DFT results

[N12-SX] tetragonal Mg2PAt [I-42d, No. 122]: calculated minimum direct energy gap = 2.602 eV
[r2SCAN+D3(BJ)] monoclinic GeCu2O4 [C2/c, No. 15], +2.4% [100] uniaxial strain: calculated minimum direct energy gap = 1.485 eV
[DFT-PBEsol] tetragonal MgCdHg2S4 [I-42m, No. 121], lattice fixed to that of MgCdHg2Se4: calculated minimum direct energy gap = 0.411 eV
[DFT-PBEsol] CsK3H4 [I4/mmm]: calculated minimum direct energy gap = 2.338 eV
[RS-DDH] triclinic HgGaCl4 [P-1, No. 2]: calculated minimum direct energy gap = 4.981 eV
[DFT (LDA)] monoclinic In2GaAlSe4 [C2, No. 5], (001)-plane biaxial strain: +4.5%: calculated minimum direct energy gap = 1.559 eV
[evGW0@r2SCAN] trigonal TiAs2O6F2 [P-3, No. 147]: calculated minimum direct energy gap = 6.173 eV
[SOGGA11-X] BaCaBiSbO6 [R3]: calculated minimum direct energy gap = 5.924 eV
[DFT (LDA)] ZnGa2SeSTe2 [P1], -3% biaxial strain in the (100) plane, other dimensions held: calculated minimum direct energy gap = 1.374 eV
[rVV10] rhombohedral CaZnAsI [R-3m, No. 166]: calculated minimum direct energy gap = 0.397 eV
[DFT-PBEsol] monoclinic MgCuGaSe3 [Cm, No. 8]: calculated minimum direct energy gap = 0.224 eV
[DFT-HSE06] orthorhombic InGa2N3 [Imm2, No. 44]: calculated minimum direct energy gap = 1.852 eV
[r2SCAN0] monoclinic Mg2Zn2S3Se [Pm, No. 6], under uniaxial strain of +1.6% in the [010] direction, other dimensions fixed: calculated minimum direct energy gap = 4.386 eV
[DFT-HSE06] rhombohedral GaAl3AsSb3 [R3m, No. 160]: calculated minimum direct energy gap = 0.877 eV
[DFT (LDA)] Ti2CN4 [P-3m1], on the lattice of Hf2CN4: calculated minimum direct energy gap = 1.347 eV
[HSE06+D3(BJ)] triclinic TeOF2 [P1, No. 1]: calculated minimum direct energy gap = 5.118 eV